DFT results

crystal; space group; system; method; mean atomic volume [Å³/atom]
Al2AsP; P-4m2; 3 + 3 superlattice; GFN1-xTB (tight binding); 21.5
Cs1 Lu1 S2; R-3m, No. 166; -; BLYP; 29.9
ordered Cd0.75Hg0.25Se0.5Te0.5; P3m1, No. 156; -; DFT (LDA); 30.6
ordered Al0.5Ga0.5P0.25As0.5Sb0.25; Cm, No. 8; (2,2) superlattice; GFN1-xTB (tight binding); 23.5
FeCoPt3PdNi2; Pmm2; 1 + 1 superlattice; SevenNet-0 (machine-learned potential); 13.4
MgZnSn2O6; Pm; 2 + 2 superlattice; SevenNet-0+D3(BJ) (machine-learned potential); 12.0
Pd1 Pt1 Sr1; P-4m2, No. 115; (2,2) superlattice; DFT-r2SCAN; 20.1
Ba2 O6 Sn1 Ta1; P4/mmm, No. 123; -; MACE-MPA-0 (machine-learned potential); 15.0
C1 N1 Nb1 Zr1; P4/mmm, No. 123; (1,1) superlattice; PET-OMat-S (machine-learned potential); 11.8
As1 Os1 P1; P2/m, No. 10; (1,1) superlattice; DFT (LDA); 15.4
L12 Ni3Ga; -; -; DFT-PBE; 11.5
Br1 Cl1 Cs1 I1 Sn1; Pmmm, No. 47; (1,1) superlattice; MS2; 40.6